DFT results

formula & space group & theory & result \\
\hline
monoclinic BiGa4Ag & No. 12 & r2SCAN meta-GGA & bare Drude plasma energy 4.79 eV; minimum unscreened ħω_p over polarizations 4.00 eV; lowest plasmon excitation energy 13.28 eV; plasmonic FOM (−Re ε/Im ε) at 633 nm 0.53; absorptance averaged over the solar spectrum in the opaque limit 27 %; VLT (10 nm film) 11 % \\
Lu3Ni2Ge3 & Cmcm & r2SCAN meta-GGA & bare Drude plasma energy 2.76 eV; minimum unscreened ħω_p over polarizations 2.18 eV; lowest plasmon excitation energy 16.31 eV; absorptance averaged over the solar spectrum in the opaque limit 49 %; VLT (10 nm film) 29 %; spectral width of the hyperbolic regime 0.00 eV \\
Na2Ba3Pd & Cmmm & r2SCAN meta-GGA & bare Drude plasma energy 2.76 eV; minimum unscreened ħω_p over polarizations 2.30 eV; lowest plasmon excitation energy 5.97 eV; plasmonic FOM (−Re ε/Im ε) at 633 nm 1.1; absorptance averaged over the solar spectrum in the opaque limit 41 %; VLT (10 nm film) 60 % \\
Hf2Ir2Al & Immm & r2SCAN meta-GGA & bare Drude plasma energy 4.46 eV; minimum unscreened ħω_p over polarizations 3.13 eV; lowest plasmon excitation energy 18.42 eV; plasmonic FOM (−Re ε/Im ε) at 633 nm 0.15; absorptance averaged over the solar spectrum in the opaque limit 45 %; VLT (10 nm film) 41 % \\
La5Si3C & P63/mcm & r2SCAN meta-GGA & bare Drude plasma energy 1.48 eV; minimum unscreened ħω_p over polarizations 1.08 eV; lowest plasmon excitation energy 12.77 eV; absorptance averaged over the solar spectrum in the opaque limit 53 %; VLT (10 nm film) 27 %; spectral width of the hyperbolic regime 0.00 eV \\
monoclinic Zn4AgNi & No. 12 & r2SCAN meta-GGA & bare Drude plasma energy 7.10 eV; minimum unscreened ħω_p over polarizations 6.55 eV; lowest plasmon excitation energy 11.96 eV; plasmonic FOM (−Re ε/Im ε) at 633 nm 0.27; absorptance averaged over the solar spectrum in the opaque limit 30 %; VLT (10 nm film) 23 % \\
Y2PtGe & P21/m & r2SCAN meta-GGA & bare Drude plasma energy 2.14 eV; minimum unscreened ħω_p over polarizations 0.99 eV; lowest plasmon excitation energy 14.39 eV; absorptance averaged over the solar spectrum in the opaque limit 48 %; VLT (10 nm film) 27 %; spectral width of the hyperbolic regime 0.00 eV \\
hexagonal Zn6Au4Ba & No. 187 & r2SCAN meta-GGA & bare Drude plasma energy 5.37 eV; minimum unscreened ħω_p over polarizations 4.58 eV; lowest plasmon excitation energy 10.87 eV; plasmonic FOM (−Re ε/Im ε) at 633 nm 1.1; absorptance averaged over the solar spectrum in the opaque limit 23 %; VLT (10 nm film) 25 % \\
tetragonal GaPd4Ba2As3 & No. 115 & r2SCAN meta-GGA & bare Drude plasma energy 3.89 eV; minimum unscreened ħω_p over polarizations 2.33 eV; lowest plasmon excitation energy 12.46 eV; plasmonic FOM (−Re ε/Im ε) at 633 nm 0.44; absorptance averaged over the solar spectrum in the opaque limit 43 %; VLT (10 nm film) 48 % \\
monoclinic Zn4Mg5Ba2 & No. 12 & r2SCAN meta-GGA & bare Drude plasma energy 3.24 eV; minimum unscreened ħω_p over polarizations 2.79 eV; lowest plasmon excitation energy 9.52 eV; plasmonic FOM (−Re ε/Im ε) at 633 nm 0.77; absorptance averaged over the solar spectrum in the opaque limit 32 %; VLT (10 nm film) 31 % \\
hexagonal Ga2ZnMg5 & No. 194 & r2SCAN meta-GGA & bare Drude plasma energy 4.71 eV; minimum unscreened ħω_p over polarizations 3.89 eV; lowest plasmon excitation energy 12.13 eV; plasmonic FOM (−Re ε/Im ε) at 633 nm 0.13; absorptance averaged over the solar spectrum in the opaque limit 31 %; VLT (10 nm film) 7 % \\
LaNiAuGe2 & P4/nmm & r2SCAN meta-GGA & bare Drude plasma energy 4.73 eV; minimum unscreened ħω_p over polarizations 3.60 eV; lowest plasmon excitation energy 14.54 eV; absorptance averaged over the solar spectrum in the opaque limit 45 %; VLT (10 nm film) 28 %; spectral width of the hyperbolic regime 0.00 eV \\
hexagonal PdHf6Ge2 & No. 189 & r2SCAN meta-GGA & bare Drude plasma energy 3.44 eV; minimum unscreened ħω_p over polarizations 2.06 eV; lowest plasmon excitation energy 16.58 eV; plasmonic FOM (−Re ε/Im ε) at 633 nm 0.05; absorptance averaged over the solar spectrum in the opaque limit 44 %; VLT (10 nm film) 23 % \\
tetragonal RhCo2La4 & No. 122 & r2SCAN meta-GGA & bare Drude plasma energy 1.90 eV; lowest plasmon excitation energy 10.48 eV; plasmonic FOM (−Re ε/Im ε) at 633 nm 0.22; absorptance averaged over the solar spectrum in the opaque limit 38 %; VLT (10 nm film) 18 %; spectral width of the hyperbolic regime 0.00 eV \\
tetragonal Zn2Zr9Hf & No. 123 & r2SCAN meta-GGA & bare Drude plasma energy 2.76 eV; minimum unscreened ħω_p over polarizations 2.28 eV; lowest plasmon excitation energy 16.39 eV; plasmonic FOM (−Re ε/Im ε) at 633 nm 0.31; absorptance averaged over the solar spectrum in the opaque limit 35 %; VLT (10 nm film) 21 % \\
tetragonal CuNiSc2C & No. 123 & r2SCAN meta-GGA & bare Drude plasma energy 4.46 eV; minimum unscreened ħω_p over polarizations 4.10 eV; lowest plasmon excitation energy 14.28 eV; absorptance averaged over the solar spectrum in the opaque limit 48 %; VLT (10 nm film) 32 %; spectral width of the hyperbolic regime 0.00 eV \\